r2SCAN run on As substituting for Si at the metastable form of the coincidence interface of Si-terminated NiSi2(111) with O-terminated α-quartz SiO2(0001), one solute atom per 0.88 nm², matched at 7:4 surface cells, rotated by 19.1°, SiO2 strained by 2.4% and 2.4% (remark: not checked against measurements; an idealized interface, with no sites tried inside the SiO2; the partner has distorted; the clean interface may be only metastable; the fracture surfaces are metastable; the conductor would break within itself first; the bare oxygen-rich face may have a lower form) finished: free-surface segregation energy from a substitutional site in bulk NiSi2 (negative if bound) (solute on the NiSi2 fracture surface) = -1.93 eV
r2SCAN run on Sb substituting for Si at the metastable form of the coincidence interface of Si-terminated NiSi2(111) with N-terminated TiN(111), one solute atom per 0.88 nm², matched at 7:12 surface cells, rotated by 10.9°, TiN strained by -2.8% and -2.8% (remark: not checked against measurements; an idealized interface, with no sites tried inside the TiN; the clean interface may be only metastable; the fracture surfaces are metastable; the conductor would break within itself first) finished: free-surface segregation energy from a substitutional site in bulk NiSi2 (negative if bound) (solute on the TiN fracture surface) = -3.43 eV